DFT results

| Crystal | Symmetry | System | Theory | Remark | Result |
|---|---|---|---|---|---|
| zincite (ZnO) | - | As-on-O substitution (As_O), total magnetic moment 2 μB for q = +1 and 1 μB for q = 0 | HSE06 | such energies were too low in their lab check | vertical emission energy if radiative (electron capture at charge +1) 0.53 eV; vertical photoionization energy (electron release from charge 0) 1.84 eV; vertical emission energy if radiative (hole capture at charge 0) 0.71 eV; vertical photoionization energy (hole release from charge +1) 2.02 eV |
| GaN(10-10) with NH2 singly capping each uppermost Ga and H singly capping each uppermost N, 6.1 NH2 per nm² of which are substituted by Br | - | 0.99 nm² surface cell | r2SCAN+rVV10 | - | shift of the vacuum level from the unmodified surface (against the potential deep in the slab) 2.16 eV |
| uncoated θ-TaN(0001) whose outermost layer is Ta | - | ordered monolayer of the phosphonic acid C12H27O3P (R-PO(OH)2 → RPO3H* + ½ H2, R = dodecyl), 3.36 × 10¹⁴ molecules/cm², 1 per cell | rev-vdW-DF2 | this kind of calculation missed its lab check; a packing that reacted further is lower, so the layer may not last | monolayer thickness (from the uncoated surface's top atom to the molecules', not counting H) 12.5 Å |
| an O vacancy with added Cl near the interface of amorphous Al2O3 on amorphous SiO2 | - | 1.2 Å into the amorphous Al2O3 from interface 1 | HSE06 | one site in one model | net spin moment (charge state +1) 0.00 μB; length of the Cl atom's shortest bond, to Al (charge state +1) 2.319 Å; intrinsic atomic orbital (IAO) charge of the Cl atom (charge state +1) -0.15 e |
| CH3CHCHC* → CH2CHCHC* + H* on Rh(100) | - | - | rev-vdW-DF2 | - | C-H distance in the transition state (breaking bond) 1.53 Å; magnitude of the transition state's imaginary frequency (rigid slab) 807 cm-1; net Bader charge on the adsorbate in the transition state -0.42 e; zero-point correction to the forward barrier -0.19 eV |
| adsorbed zinc cluster of 6 atoms on single-layer MoS2 | - | putative global minimum, unreacted with the surface | PBEsol | the same calculation in r2SCAN+rVV10 missed its lab check; a larger cell may hold a lower, longer shape | binding energy per atom against isolated adatoms (positive if bound) 0.44 eV; energy to detach one atom as an isolated adatom 0.75 eV; energy per atom relative to the bulk metal 0.98 eV; binding energy per atom against free atoms (positive if bound) 0.60 eV; energy to split into adsorbed clusters of 4 and 2 atoms 1.02 eV; energy to split into adsorbed clusters of 3 and 3 atoms 0.83 eV |
| Ti3SiC2 | P63/mmc | Ge on Ti's site, the lowest of the inequivalent sites | PBEsol on r2SCAN geometries | not checked against measurements | solution energy (against bulk Ge and bulk Ti) 4.59 eV |
| bare monoclinic ZrO2(-111) | - | C atom (bonded to 3 H and N; one of 3 alike) of intact adsorbed NMe3, coverage 0.75 per nm² | HSE06 ΔSCF on r2SCAN+rVV10 geometries | not checked against measurements | core-level C 1s binding-energy shift (relative to C bonded to 3 H and N in gaseous NMe3) -0.10 eV |
| Sc in place of one Ru atom 2.1 Å below the Al/Ru-terminated RuAl(110) surface | - | - | rev-vdW-DF2 | - | height of Sc above the clean surface's top atoms -1.85 Å; displacement of Sc from the lattice site 0.26 Å; distance from Sc to the nearest Ru 2.63 Å; distance from Sc to the nearest Al 2.73 Å; Bader charge of Sc 1.25 e; largest displacement of a host atom 0.44 Å |
| tetragonal SrTiO3 | I4/mcm | Co on Ti's site, net spin 2 μB at charge +1 and 1 μB at charge 0 | r2SCAN | the same atoms are lower as another defect; the spin is unsure; depends on the cell's size; the host itself traps this carrier about as well; may include a distortion of the host itself; this method missed its lab check | transition level above valence band (+1/0) 0.25 eV; transition level below conduction band (+1/0) 2.06 eV |
| reaction AlI3* → AlI2* + I* on Al-terminated γ-TiAl(110) precovered with 4.4 N(CH3)2 per nm² | - | surface cell area 1.37 nm² | harmonic transition-state theory on RPBE//rev-vdW-DF2 | the surface itself rearranges; the layer rearranges into a higher form than its reference, and a lower one may exist; the saddle has no imaginary mode on a rigid slab; may be too fast, as any rise to the separated fragments isn't counted; the reactant is unbound in this method, so this means little | log10 of the forward rate constant in s⁻¹ (200 °C) -6.2; log10 of the forward rate constant in s⁻¹ (300 °C) -3.0; log10 of the forward rate constant in s⁻¹ (400 °C) -0.8 |
| diamond(111), with one H on each top C atom | - | band of the C-H stretch of CH bonded to three C (the lower in wavenumber of 2 such; one mode per cell) at the reacting site after the step C-H* + Hf(NMe2)4 → C-Hf(NMe2)3* + HNMe2, 0.9 nm² cell | rev-vdW-DF2 | not checked against measurements; the product may have lower forms | infrared intensity (per cell, field normal to the surface) 20 km/mol |
| monoclinic HfO2 | P21/c | C on O's site next to Ca on Hf's site, charge -1, spin 1/2, on the O site with 3 Hf at a mean 2.08 Å, about C1 symmetry, nucleus: O with 3 Hf at 2.04 to 2.14 Å, 2.72 Å from the atom with the most spin | HSE06 | - | isotropic ¹⁷O hyperfine coupling a -9.64 MHz; axial ¹⁷O hyperfine coupling b (A∥ = a + 2b) -4.14 MHz; net spin on the atom (in its Voronoi cell) 0.032 electrons; net s spin on the atom (in its PAW sphere) 0.001 electrons; net p spin on the atom (in its PAW sphere) 0.019 electrons |
| Ti(0001) (clean surface) | - | C atom (in C4MoO4; bonded to O and Mo) of reacted Mo(CO)6 (split into C4MoO4 (on Ti), C (on Ti), O (on Ti) and CO (on Ti)), coverage = 0.84/nm2 | PBEsol ΔSCF on r2SCAN+rVV10 geometries | not checked against measurements; other products may be lower | core-level C 1s binding-energy shift (relative to C bonded to O and Mo in gaseous hexacarbonylmolybdenum, after adding the adsorbate-free surface's work function) -3.42 eV |
| clean Si(100) (p(2×2), buckled dimers) | - | one impact of a neutral 50 eV Ne atom, incidence ⊥ surface, top-layer Si 1.79 Å off the incident axis, another Si 0.84 Å off it at depth 1.4 Å, slab T = 0 K, depth from the top host atom (+ below, − above) | r2SCAN molecular dynamics | one trajectory, not a mean | depth of the projectile (at 17.9 fs) 0.84 Å; depth of the projectile (at 19.4 fs) 1.08 Å; depth of the projectile (at 47.3 fs) 2.66 Å; depth of the projectile (at 101.3 fs) 5.21 Å; depth of the projectile (at 299.3 fs) 3.40 Å; depth of the projectile (at 542.3 fs) 3.46 Å |
| α-cristobalite SiO2(101) with 4.9 single silanols per nm² | - | reaction O-H* + BH3 → O-BH2* + H2 (first ligand exchange), 1.63 nm² cell | r2SCAN+rVV10 | - | highest occupied level of the slab (after the step, with any gaseous product gone, relative to vacuum) -7.72 eV; lowest unoccupied level of the slab (after the step, with any gaseous product gone, relative to vacuum) -1.60 eV; change in the cell's outward dipole (after the step, with any gaseous product gone, from the surface before the step) -0.03 e Å |
| the reaction Ti(CH3CH(CH3)O)4* → Ti(CH3CH(CH3)O)3* + CH3CH(CH3)O* on Si-terminated C54-TiSi2(111) precovered with 4.4 I per nm² | - | 1.82 nm² cell | RPBE//rev-vdW-DF2 | the surface itself rearranges; the layer rearranges into a higher form than its reference, and a lower one may exist; any barrier to entering the layer is left out; only an estimate, as no saddle converged | energy of the transition state relative to the gas-phase reactant 3.44 eV |
| Hf0.5Zr0.5O2 (orthorhombic, (100) orientation) on SiO2 (amorphous) | - | Zr atom (bonded to 6 O at 2.07 to 2.33 Å; 2.1 Å from the defect's centre; 4.0 Å into the orthorhombic Hf0.5Zr0.5O2 from the interface) at an O vacancy (charge 0; 4.5 Å into the orthorhombic Hf0.5Zr0.5O2 from the interface) in a stack | r2SCAN ΔSCF on HSE06 geometries | atoms' shifts narrowly missed their lab check; one small model of the interface; the alloy is an ordered stand-in | core-level Zr 3d binding-energy shift (relative to the same atom without the defect) -1.03 eV |
| amorphous mixed oxide of indium, gallium and zinc in the atomic proportions 5:1:6 | - | Zn atom (bonded to 4 O; 2.88 Å from the defect) at interstitial H (charge -1; as H on metal; nearest metals In at 1.9 Å, In at 2.1 Å, Zn at 2.7 Å, Zn at 2.9 Å and In at 3.1 Å) | r2SCAN | not checked against measurements; a learned potential made the glass; usually not the lowest form at this charge; without the cell's charged background, about 0.2 eV higher per unit of positive charge; with the core hole its sign may differ | initial-state Zn 1s binding-energy shift (relative to its element's mean in the defect-free film) 0.07 eV; initial-state Zn 1s binding-energy shift (relative to the same atom without the defect) -0.36 eV |
| Nb4N3 | I4/mmm, no. 139 | Pt-on-Nb substitution (Pt_Nb), lowest of the nonequivalent sites, elemental-reference or zero-vacancy-energy bounds for the rich limits, equilibrium with other compounds disregarded | optB86b-vdW on r2SCAN geometries | not checked against measurements | solution energy (Nb-rich, Pt from bulk Pt) 3.01 eV; solution energy (N-rich, Pt from bulk Pt) 1.00 eV |
| β-Si3N4(10-10) covered with NH2 (4.5 nm⁻²) and NH (4.5 nm⁻²) | - | band of the free N-H stretch of hydrogen-bonded NH2 bonded to Hf and Si (one mode per cell) at the reacting site after the step N-H* + HfCl4 → N-HfCl3* + HCl, cell area 1.3 nm² | rev-vdW-DF2 | the product may have lower forms | mean length of the stretching bonds 1.028 Å |
| Zn_4 adsorbed on the (2×1) O/Mo(110) surface with 0.50 ML O in triply coordinated sites | - | putative global minimum, unreacted with the surface | RPBE | the same calculation in r2SCAN+rVV10 missed its lab check; a larger cell may hold a lower, longer shape; rests on an intact structure that is metastable against reacting with the surface; the flat form isn't level | binding energy per atom against isolated adatoms (positive if bound) 0.11 eV; energy to detach one atom as an isolated adatom -0.06 eV; energy per atom relative to the bulk metal 0.28 eV; binding energy per atom against free atoms (positive if bound) 0.46 eV; energy to split into adsorbed clusters of 2 and 2 atoms 0.00 eV |
| intact N2 molecule in the interstitial space of amorphous In–Ga–Zn oxide (In/Ga/Zn = 1/3/2) | - | mean across sites adjacent to voids | HSE06 + transition-state theory with r2SCAN prefactors | a learned potential made the glass; not checked against measurements; a lower hop is often missed; one hop doesn't show how mobile it is | log10 of the lowest-barrier hop's rate per second (charge 0, N2 moves to another place, at 100 °C) -13.8; log10 of the lowest-barrier hop's rate per second (charge 0, N2 moves to another place, at 250 °C) -6.2; log10 of the lowest-barrier hop's rate per second (charge 0, N2 moves to another place, at 400 °C) -2.0 |
| HfZrO4 | Pc | W on Hf's site next to interstitial H, net spin 1 μB at charge +2 and 2 μB at charge +1, in a metastable form at charge +1 | DD-r2SCAN | the pair isn't bound at some charges; such values missed their lab check | relaxation energy (charge +2, from the geometry of charge +1) 0.97 eV; Huang Rhys factor (charge +2, from the geometry of charge +1) 18; effective phonon energy (charge +2, along the +2/+1 configuration coordinate) 48 meV; relaxation energy (charge +1, from the geometry of charge +2) 0.98 eV; Huang Rhys factor (charge +1, from the geometry of charge +2) 18; effective phonon energy (charge +1, along the +2/+1 configuration coordinate) 47 meV |